* Si28B6P4O75 glass (a borophosphosilicate with Si, B and P in the atomic proportions 14:3:2), reaction B-O + H2S → B-SH + H-O of one molecule with one B-O bond, product structure for a typical bond of length 1.36 Å, where the B under attack has 3 O neighbors and the departing O has 1 B and 1 Si, at 137° to the bond: r²SCAN+rVV10 (remark: the glass is a bond-switching model; the attacked bond doesn't fully break) interatomic distance from the attacked B center to the leaving-group O 1.61 angstrom, distance of the molecule's sulfur atom from the attacked boron atom 1.96 angstrom, S(molecule)–H(transferred) distance 2.78 angstrom, distance between the leaving O and the transferred H 1.02 angstrom